MgNa2SnS4 [I-4], on the lattice of MgNa2SnSe4 by PET-OMat-S (machine-learned potential) (remark: doubtful: it relaxed to a cell whose proportions differ from the given one's by over 8%) -> elastic constant C44 15.86 GPa, Poisson's ratio (Hill average) 0.190, longitudinal speed of sound in a polycrystal 3.822 km/s, transverse speed of sound in a polycrystal 2.366 km/s, elastic Debye temperature 247.7 K
Pd6TaSc [Cmmm, orthorhombic] by optPBE-vdW -> calculated band gap 0.00 eV
MgCdS2 [Cm] by r²SCAN0 -> calculated smallest direct gap 4.143 eV
ordered ZnP0.5Sb1.5 [Cmc21, orthorhombic] by PBEsol -> density of states within about 0.4 eV of the Fermi level 0.230 states/eV per atom